First-principles data

* bare, unpassivated (100) MgO, Br atom (bonded to Mg of the surface; accepting an H bond from O) of reacted HBr (split into Br (on Mg) and H (on O)), areal coverage of 0.71 per square nanometer: PBEsol ΔSCF on r2SCAN+rVV10 geometries (remark: not checked against measurements; other products may be lower) Br 3d5/2 core-level shift with respect to H-bound Br in gaseous HBr -4.85 eV
* gaseous SnMe2(OH), name: hydroxodimethyltin: ωB97X-D3(BJ) zero-point energy correction 2.306 eV